Computed values

a peroxide defect formed by hole self-trapping (charge state +2) in amorphous In-Ga-Zn-O (In:Ga:Zn = 2:1:1) (on atoms within a few Å of an O site at the top of the valence band, originally bonded to Zn at 1.98 Å, In at 2.15 Å, In at 2.17 Å, In at 2.32 Å, Fermi level at the conduction band minimum, against the perfect film) was studied in DD-PBE0 (remark: a learned potential made the glass; not checked against measurements, and a related check on crystals missed; one site in one model), where its formation energy at charge +2 equals 2.96 eV.
Within DD-RSH-CAM, Sc on In's site in ZnInGaO4 (space group R3m) is found to have a minimum Sc–O interatomic distance in charge state +2 of 2.02 Å, an off-centre displacement of the Sc atom at charge +2 of 0.36 Å, a minimum Sc–O interatomic distance in charge state 0 of 2.13 Å and an off-centre displacement of the Sc atom at charge 0 of 0.01 Å.
Within RPBE//r²SCAN+rVV10, the reaction H2O(g) → O(surface) + H2(g) on monolayer MoS2, after adsorbing 5.7 O per nm² (1.40 nm² cell) (remark: not checked against measurements; a rebuilt layer, which a real surface needn't reach) is found to have a mean differential reaction energy over the range from zero to this coverage of 1.61 eV.
Within B3LYP-D4/C-PCM, the transition state in the aqueous cleavage of the Ge-Si bond of GeH2(SiH3)-SiH3 (a cluster model of SiGe) by HF with HCl (3 further explicit waters, etchant at 1 mol/L, its parts already together, direct path with no adduct; at this point: Ge-F forms, Ge-Si breaks and 3 H transfers) is found to have a d(Ge–Si) for the bond to the leaving group of 2.624 Å, an abs(ν_imag) of 984 cm^-1, an incipient Ge–F bond length of 2.730 Å and an angle between the forming bond and the leaving-group bond of 161 °.
A substitutional Cd dopant in c-elemental silicon (charge +1, spin 3/2, about Td symmetry, nucleus: Si with 4 Si at 2.33 to 2.36 Å, 3.89 Å from the atom with the most spin, mean of 12 alike) was studied in DD-PBE0 on HSE06 geometries (remark: the isotropic part lacks core polarization), where its isotropic hyperfine interaction with the ²⁹Si nucleus equals 0.77 MHz and its silicon-29 dipolar hyperfine coupling constant (A∥ − A_iso)/2 equals -1.14 MHz.
Within transition-state theory on r²SCAN+rVV10, the reaction Si(nBu)(OH)3 → Si(nBu)(OH)2* + OH* (Si(nBu)(OH)3 = butyltrihydroxysilane) on bare W(110) (1.13 nm² cell, gas at 10 Pa) (remark: this method missed its lab check on sticking probabilities; the adsorbed molecule has a nearly broken bond; the product can fall back, so it assumes a further step that takes 1 s) is found to have a common logarithm of the net per-site reaction rate in s⁻¹ at 150 °C, competition from other reactions ignored of 4.3, a common logarithm of the net per-site reaction rate in s⁻¹ at 250 °C, competition from other reactions ignored of 4.3, a common logarithm of the net per-site reaction rate in s⁻¹ at 350 °C, competition from other reactions ignored of 4.2 and a common logarithm of the net per-site reaction rate in s⁻¹ at 450 °C, competition from other reactions ignored of 3.0.
the reaction of OH⁻ with the SiGe oxide model cluster Ge(OH)3-OSi(OH)3 in water that breaks the Ge–O bond (associative pathway, 3 additional explicit waters, etchant concentration 1 mol/L) was studied in ωB97M-V/SMD//B3LYP-D4 (remark: this method missed its lab check), where its electronic energy of the reactant complex relative to the isolated reactants equals -117.3 kJ/mol, its ΔEel(separated reactants → TS1, Ge–O formation + H transfer) equals -99.7 kJ/mol, its relative electronic energy of the adduct intermediate (separated reactants set to zero) equals -126.9 kJ/mol, its electronic energy of the germanium–oxygen bond cleavage transition state (TS2) referenced to the infinitely separated reactants equals -94.6 kJ/mol and its product complex (PC) electronic energy relative to infinitely separated reactants equals -104.9 kJ/mol.
Within B2GP-PLYP-D3(BJ)//ωB97X-D3(BJ), SbOBr⁻ formation by electron attachment to gas-phase SbO2Br with loss of a neutral oxygen atom (remark: not checked against measurements) is found to have a thermochemical threshold at 0 K of 0.27 eV.
Within r2SCAN meta-GGA, interstitial H in amorphous In-Zn oxide (In:Zn = 1:2) (charge 0, with H bonded to Zn at 1.70 Å, In at 1.96 Å, and 2.17 Å from the nearest O) (remark: a learned potential made the glass) is found to have a net charge on H by Bader partitioning of -0.26 e.
The reaction OH(surface) + HCl(g) → Cl(surface) + H2O(g) on hydroxylated rutile SnO2(110), with 4.7 terminal OH and 4.7 bridging OH per nm², after replacing 4.7 OH per nm² by Cl (surface area of 1.29 nm² per cell) was studied in rev-vdW-DF2//r²SCAN+rVV10 (remark: not checked against measurements; sensitive to the slab's thickness), where its mean differential reaction energy over the range from zero to this coverage equals -0.25 eV and its coverage-averaged reaction energy, 2.3 nm⁻² → this coverage equals -0.19 eV.
a free-standing rutile (P42/mnm) GeO2(001) slab with 6 cation layers (zero adsorbate coverage) was studied in one-shot HSE06 on r²SCAN+rVV10 orbitals and geometries (remark: this method missed its lab check; the k-mesh can miss a band edge), where its ionisation energy from the bulk band edge (mean of both faces) equals 8.21 eV.
Within TASK, a near-interface Si dangling bond with three Si neighbours in Hf0.5Zr0.5O2/SiO2/Si(001) (distance from interface 4 0.7 Å, within Si, underside (001) face adjoining SiO2) (remark: one site in one model; the same calculation in HSE06 failed its lab check) is found to have an effective U for charge state 0 of 0.96 eV.
substitutional Ta at the Co site 0.9 Å below the Co/Si-terminated CoSi(100) surface was studied in RPBE on rescaled rev-vdW-DF2 geometries (remark: the same calculation in rev-vdW-DF2 missed its lab check on pure metals), where its segregation energy relative to the equivalent site 4.3 Å below the surface (negative if this site is favored) equals -1.51 eV.
Within HSE06 hybrid DFT, the F–vacancy pair moving on the O sublattice in cubic yttrium(III) oxide (space group Ia-3) (path: the lowest for long-range travel, charge +1) (remark: not checked against measurements) is found to have a diffusion barrier of 2.16 eV.
A Cl-for-C substitution in tetraboron carbide (B4C) (space group Cm) (2a site, CN = 4 (B), d_avg = 1.56 Å) was studied in r2SCAN meta-GGA, where its local magnetic moment on the Cl atom in charge state 0, within its PAW sphere equals 0.00 μ_B and its local magnetic moment on the Cl atom in charge state -2, within its PAW sphere equals 0.00 μ_B.
Within TASK, interstitial hydrogen near the interface between HfO2 and Si(001) (2.2 Å into the amorphous HfO2 from interface 1, the upper (001) face of Si against HfO2, bonded to 1 O at charge +1, bonded to 1 Hf + 1 Si at charge -1) (remark: one site in one model; one charge is only metastable; its depth differs with its charge; the same calculation in HSE06 missed its lab check) is found to have an E(+1/-1) − EV, with EV of Si of 1.10 eV.
an isolated Al2O3(001) slab of 6 cation layers built from the θ phase (C2/m) (Miller indices referred to a 11.8 × 2.9 × 5.6 Å cell, under +2% biaxial strain, clean surfaces) was studied in LDA on r²SCAN+rVV10 geometries (remark: not checked against measurements), where its γ_surf (mean of both faces, relative to the equally strained crystal) equals 2.06 J m-2, its energy relative to the bulk α (corundum, R-3c) phase without strain equals 540.1 meV per cation, its energy of the equally strained crystal that it was cut from relative to the bulk α (corundum, R-3c) phase without strain equals 158.3 meV per cation and its absolute difference in E_vac between the top and bottom surfaces equals 0.00 eV.
Si–O bond cleavage in SiF3-OAs(OH)2 (a cluster model of As-doped oxide) by OH⁻ in aqueous solution (associative pathway, 3 additional explicit waters, etchant concentration 1 mol/L) was studied in B3LYP-D4/C-PCM (remark: this method missed its lab check), where its free energy difference at 25 °C between the two points that fix the ωB97M-V barrier (upper minus lower) equals 61.2 kJ/mol.
HfRhSi (space group Pnma) (r2SCAN structure, axes b < a < c) was studied in r²SCAN + Boltzmann transport with a constant mean free path (remark: this method missed its lab check; the bands' parts of the mean Hall coefficient nearly cancel, so unequal scattering could change even its sign), where its effective carrier density derived from the magnitude of the averaged Hall coefficient at 295 K equals 8.62 ×10²² cm⁻³ and its μH/λ at 295 K (mean free path λ in nm) equals 0.439 cm2/V·s.
the reaction Ru(CH2CHCH2)* + H* → Ru* + CH3CHCH2* on Ru(0001) was studied in r²SCAN+rVV10//rev-vdW-DF2 (remark: this method puts whole depositions too far uphill), where its reaction energy E_rxn, non-interacting separate adsorbates equals 0.31 eV.
Within BEEF-vdW on rescaled rev-vdW-DF2 geometries, substitutional C at a lattice site 2.2 Å below the stepped Rh(211) surface (relaxed C position: off-site) (remark: the same calculation in rev-vdW-DF2 missed its lab check on pure metals; metastable, as a structure with a displaced host atom lies lower) is found to have an energy cost of replacing one rhodium atom by carbon, relative to gaseous CH4 less 2 H2 and to solid rhodium of 2.34 eV and a segregation energy relative to the equivalent site 4.5 Å below the surface (negative if this site is favored) of -1.12 eV.
an isolated pair of neutral Rh and Au atoms (lowest electronic state found, relative to the separate atoms) was studied in scalar-relativistic PBE0 (remark: not checked against measurements), where its E_int at R = 0.4 Å equals 7979.3 eV, its E_int at R = 0.45 Å equals 5543.3 eV, its E_int at R = 0.5 Å equals 3956.3 eV, its E_int at R = 0.6 Å equals 2168.7 eV, its E_int at R = 0.7 Å equals 1248.8 eV and its E_int at R = 0.8 Å equals 729.4 eV.
Within HISS + transition-state theory with a kT/h prefactor, missing O atom near the interface of an Al2O3 film on Al0.25Ga0.75N(0001) (0.8 Å into the amorphous Al2O3 from interface 1, the Ga face, (0001), of Al0.25Ga0.75N against Al2O3, total charge 0, reaction: the O vacancy + H2 → 2 H on its cations) (remark: one path at one site in one model; an end point may not be fully relaxed; more than one step, with one saddle converged; the path dips below its end; the products have a lower arrangement; not checked against measurements) is found to have a base-10 logarithm of the reverse rate constant (s⁻¹) including zero-point energy at 125 °C of -0.3 and a base-10 logarithm of the reverse rate constant (s⁻¹) including zero-point energy at 400 °C of 5.3.
The recoil ejection of Hf from the surface of pristine monoclinic HfO2(-111) (17.38 eV Hf recoil perpendicular to and away from the surface, site 0.91 Å below the outermost atom, 6 Hf–O surface bonds, cell area 1.31 nm², 0 K, one run) was studied in r²SCAN molecular dynamics, where its strongest attractive force pulling the hafnium atom back towards the surface equals 6.51 eV/Å, its outward z-displacement of Hf at max. force equals 1.02 Å, its polar emission angle of HfO2 on clearing the surface equals 17 °, its E_trans,∥(HfO2) on clearing the surface equals 0.08 eV, its rotational and vibrational kinetic energy of HfO2 on leaving the surface equals 0.65 eV and its Ek(slab) when the HfO2 gets clear of the surface equals 2.04 eV.
Within r²SCAN+rVV10, single Zn atom on freestanding 1T-PtS2 monolayer with two S vacancies at nearest sites on opposite faces (remark: not checked against measurements; the empty opening is metastable; a trap on the path costs more to leave) is found to have an energy barrier for passing through the monolayer from the landing site of 0.77 eV.
Within r2SCAN meta-GGA, wurtzite AlN with 33.3% Lu on the cation sublattice (zero stress, one Al32Lu16N48 special quasirandom structure (SQS)) is found to have a stiffened longitudinal acoustic velocity along c of 6.63 km s⁻¹.
an extra Bi atom in hydrogenated amorphous silicon carbonitride (SiCN:H) with 39% H (charge -1, mean over cells' lowest sites) was studied in r2SCAN meta-GGA (remark: the glass is a bond-switching model), where its electrons lost by Bi according to Bader charge analysis equals 0.00 e and its total magnetic moment equals 0 μ_B.
Within DLPNO-CCSD(T)/CBS//B3LYP-D4 plus ωB97M-V/SMD solvation, the reaction Si(OH)2F-SiH3 + H2O (Si-Si cleavage, aqueous, Si cluster model) (associative reaction in pure water with 3 more waters included explicitly) (remark: this method missed its lab check) is found to have a Gibbs free energy barrier at 25 °C (largest rise from the reactants or any preceding minimum) of 98.3 kJ/mol and a log10 of the pseudo-first-order Eyring rate constant per bond in s⁻¹ at 25 °C in pure water of -4.4.
Within PBE0-D3(BJ), gaseous [Mg(OEt)2]2 is found to have a dipole moment of 0.32 D, an E_HOMO of -6.63 eV, a calculated HOMO/LUMO gap, ΔEH-L of 5.82 eV, a zero-point correction of 739.9 kJ/mol, a molar entropy under standard conditions of pressure, 298 K of 655 J/(mol K) and an ω of the strongest IR band (harmonic) of 1273 cm^-1.
gold (Au) (space group Fm-3m) (tensile loading in the [100] direction, uniaxial stress state) was studied in RPBE (remark: the same calculation in r2SCAN missed its lab check; in r2SCAN an instability sets in before the peak), where its ideal strength in tension (first peak of the true stress vs. strain curve) equals 10.1 GPa.
Within DFT (PBEsol), a Zr-for-Al substitution in nickel monoaluminide (NiAl) (space group Pm-3m) (remark: not checked against measurements) is found to have a formation energy above that of the most favorable Zr site, at the Ni-rich extreme where the formation energy of a native defect falls to zero of 0.00 eV, a formation energy above that of the most favorable Zr site, at the Al-rich extreme where the formation energy of a native defect falls to zero of 0.00 eV and a defect formation energy relative to the lowest-energy Zr site, with chemical potentials halfway between their extremes of 0.00 eV.
interstitial H in amorphous In-Ga-Zn oxide (In:Ga:Zn = 1:4:1) (Fermi level at the conduction band minimum, against ½H2) was studied in DD-PBE0 (remark: a learned potential made the glass; not checked against measurements; some of its traps are shallow in r2SCAN, and may ionise in a larger cell), where its root-mean-square deviation of the formation energy from its site average, charge -1 equals 0.33 eV.